First-principles data

Formula; Case; Method; Remark; Ground-state QTAIM charge of Ta [e]; Bader charge of Ta with the core hole (hole charge included) [e]
bare θ-TaN(0001), ending in Ta; "surface Ta atom (bonded to 3 N, and to Si and Cl of the adsorbate; level with the adsorbate-free surface's top heavy atom) beside reacted SiMe3Cl (split into C2H6Si (on Ta), CH3 (on Ta) and Cl (on Ta)), coverage 1.12 per nm²"; r2SCAN on r2SCAN+rVV10 geometries; "the surface is metastable, as it has a lower form; other products may be lower"; 1.03; 0.42